cubic Mn3O4: calculated and measured properties

Lattice constant a: expt.: 8.7 Å (γ, cubic) | calculated: GGA-PBEsol 8.372 Å